DFT results

bixbyite In2O3 (Ia-3), Mg on In's site, C2-symmetric In site, charge +1, no free-carrier scattering, 1e20 defects/cm³ | PBEsol (partly with r2SCAN force constants) + T-matrix and Boltzmann transport (remark: the same calculation in r2SCAN missed its lab check on dopants that give free carriers; the defect's scattering is probably a little low) | lattice thermal conductivity κ<sub>L</sub> at 300 K including only the force-constant perturbation of the defect 11.1 W/m·K
Rh (Fm-3m, cubic), Co solute substituting for Rh at the 60° dislocation with Burgers vector 1/2⟨110⟩, b = 1/2⟨110⟩, ξ ∥ ⟨110⟩, (111) glide plane, defect repeated periodically every 8.0 Å along the line | DFT-PBEsol | nearest-neighbor distance of Co in the bulk 2.65 Å | Löwdin partial charge of Co in bulk material 0.45 e | Hirshfeld μ(Co), bulk site 1.54 Bohr magnetons
AlN, O<sub>N</sub>–v<sub>Al</sub>, charge +1, spin 3/2, about Cs symmetry, nucleus: N with 3 Al at 1.88 to 1.90 Å, with the most spin, mean of 3 alike | DFT-HSE06 (remark: a state with opposed spins is lower; the ground state is unsure) | nitrogen-14 hyperfine interaction tensor eigenvalue closest to zero -3.98 MHz | ¹⁴N principal hyperfine coupling constant (middle by magnitude) -4.06 MHz | A(¹⁴N) principal value (largest in magnitude) 33.9 MHz | core-polarization contribution to the ¹⁴N isotropic hyperfine coupling constant -12.5 MHz
amorphous In-Ga-O with In:Ga = 1:2, O atom (bonded to 1 In and 2 Ga; 3.95 Å from the defect) at an O vacancy (charge 0; the missing O was bonded to 1 In and 3 Ga; nearest metals In at 1.8 Å, Ga at 1.9 Å, Ga at 2.3 Å, Ga at 2.3 Å and Ga at 3.2 Å) | DFT-r2SCAN (remark: not checked against measurements; a learned potential made the glass; with the core hole its sign may differ) | initial-state O 1s core-level shift (CLS) from the mean O binding energy in the defect-free film -0.31 eV | O 1s BE shift (initial state only, same atom, defective minus pristine) -0.21 eV